Formula	Space group	System	Functional	r2SCAN molecular adsorption energy of H2 [eV]
CaB2C6	Fmm2	(010) surface	DFT (r2SCAN)	-0.23